Calculated properties

gas-phase reaction Nb(OiPr)5 → Nb(OiPr)4 + OiPr / ωB97M(2)//PBE0-D3(BJ) (remark: not checked against measurements) / bond dissociation enthalpy, ΔH_298: 399.7 kJ mol⁻¹
the gas-phase reaction MgCp(vinyl) → MgCp + vinyl / CCSD(T)//PBE0-D3(BJ) (remark: not checked against measurements) / bond dissociation enthalpy, ΔH_298: 303.0 kJ mol⁻¹
gas-phase reaction GaCl3(thf) → GaCl3 + THF, thf: tetrahydrofuran / CCSD(T)//PBE0-D3(BJ) / bond dissociation enthalpy, ΔH_298: 120.2 kJ mol⁻¹
gas-phase reaction SiH3F → SiH3 + F / ωB97M-V//PBE0-D3(BJ) / bond dissociation enthalpy, ΔH_298: 627.4 kJ mol⁻¹ / ΔGr at 298 K and 1 bar: 587 kJ mol⁻¹ / ΔGr at 500 K and 1 bar: 558 kJ mol⁻¹ / ΔGr at 700 K and 1 bar: 529 kJ mol⁻¹